Compound	Space group	System	Method	Result
Ba-Sr-Pd-Ga compound BaSrPdGa	R3m, #160	under 2 GPa pressure	MS1	density of states within about 0.2 eV of the Fermi level 0.983 states/eV per atom; mean Fermi velocity 3.252 10⁵ m/s
ScRuRh$_2$B (scandium ruthenium rhodium boride)	P4/mmm, #123	-	HSE06 hybrid DFT	theoretical band gap 0.00 eV
BaMgAsF	P4/nmm, #129	-	TM	formation energy -2.16 eV per atom
NaIBr$_2$	C2/m, #12	-	GGA-PBEsol	volume 37.1 Å³ per atom